When the (100) face of Cu₅Ni (space group C2/m) (thickness t = 11.4 Å) is calculated with MEAM (force field), the surface energy γ is 1.44 J m-2.

We ran PET-OMAD-S+D3(BJ) (machine-learned potential) on the (110) surface of H4NBr (space group P-43m) (8.4 Å film) and found that its surface energy γ is 0.28 J m-2.

When the (110) face of CsCl-type AlPt (thickness t = 17.3 Å) is calculated with DFT-PBE (remark: doubtful: it includes the strain energy of another functional's geometry), the surface energy γ is 0.90 J m-2.

When the (0001) surface of α-quartz GeO2 (space group P3121) (7.7 Å film) is calculated with PET-OMAD-S (machine-learned potential), the surface energy γ is 0.86 J m-2.

We ran PET-OMAD-S (machine-learned potential) on the (112̄0) face of CoLiO₂ (space group P6₃mc) (thickness t = 7.1 Å) and found that its surface energy γ is 2.24 J m-2.

When the (11-20) surface of Ge5Si2C (space group P3m1) (9.4 Å film) is calculated with DFT-PBE (remark: doubtful: it includes the strain energy of another functional's geometry), the surface energy γ is 0.18 J m-2.

When the (100) face of In₂CuAgS₄ (space group I4̄) (thickness t = 11.2 Å) is calculated with PBE+D3(BJ) (remark: doubtful: it includes the strain energy of another functional's geometry), the surface energy γ is 1.05 J m-2.

When the (010) surface of Ta2O5 (space group Pmmn) (6.5 Å film) is calculated with MACE-MPA-0 (machine-learned potential) (remark: doubtful), the surface energy γ is 0.70 J m-2.

We ran DFT-PBEsol on the (110) face of chalcopyrite SnCdAs₂ (thickness t = 8.6 Å) and found that its surface energy γ is 0.54 J m-2.

When the (001) face of Ni₃Fe₂Mn (space group P2/m) (thickness t = 12.2 Å) is calculated with MEAM (force field), the surface energy γ is 1.89 J m-2.

When the (112̄0) face of FeNi (space group R3̄m) (thickness t = 8.7 Å) is calculated with PET-OMat-S (machine-learned potential), the surface energy γ is 2.33 J m-2.

When the (0001) face of hcp Zn (space group P6₃/mmc) (thickness t = 12.0 Å) is calculated with DFT-PBE (remark: doubtful: it includes the strain energy of another functional's geometry), the surface energy γ is 0.31 J m-2. When it is measured, the surface energy is 0.575 J/m² (hcp, single crystal, (0001) face, cleavage).

We ran RPBE on the (11-20) surface of CdZnS2 (space group P3m1) (5.9 Å film) (remark: doubtful: it includes the strain energy of another functional's geometry) and found that its surface energy γ is 0.29 J m-2.

When the (0001) surface of C40 TaSi2 (space group P6422) (8.7 Å film) is calculated with SevenNet-l3i5 (machine-learned potential), the surface energy γ is 1.69 J m-2.

When the (100) surface of Na5SrCaP3 (space group I-4m2) (7.4 Å film) is calculated with rSCAN (remark: doubtful: it includes the strain energy of another functional's geometry), the surface energy γ is 0.53 J m-2.

We ran MACE-MPA-0 (machine-learned potential) on the (010) face of SnGeO₄ (space group Cmmm) (thickness t = 9.8 Å) and found that its surface energy γ is 1.09 J m-2.

When the (10-10) surface of layered hexagonal AlN (space group P63/mmc) (14.3 Å film) is calculated with MS2 (remark: doubtful: it includes the strain energy of another functional's geometry), the surface energy γ is 2.04 J m-2.

We ran DFT-PBEsol on the (110) surface of CsCl-type MgPd (space group Pm-3m) (9.0 Å film) and found that its surface energy γ is 1.36 J m-2.

We ran PET-OMat-S (machine-learned potential) on the (110) face of RuReTi₂ (space group Fm3̄m) (thickness t = 8.8 Å) and found that its surface energy γ is 2.64 J m-2.

We ran DFT-PBE on the (100) face of TiHfN (space group Pmn2₁) (thickness t = 7.8 Å) (remark: doubtful: it includes the strain energy of another functional's geometry) and found that its surface energy γ is 2.43 J m-2.

We ran EAM (force field) on the (0001) face of 4H-Ag (thickness t = 7.1 Å) and found that its surface energy γ is 0.62 J m-2. Experimentally, Ag (Fm-3m) has a mean surface energy of 1.13 J/m² (solid-vapor).

When the (101̄0) face of dhcp Al (thickness t = 4.9 Å) is calculated with DFT-PBE, the surface energy γ is 0.80 J m-2. In the lab, Al (Fm-3m) shows a mean surface energy of 1.1 J/m² (300 K, approximate).

We ran LAK on the (100) surface of GaAl2Sb3 (space group Imm2) (8.7 Å film) (remark: doubtful: it includes the strain energy of another functional's geometry) and found that its surface energy γ is 0.62 J m-2.

When the (110) face of HgCdTe₂ (space group Pmc2₁) (thickness t = 4.0 Å) is calculated with DFT-PBEsol, the surface energy γ is 0.18 J m-2.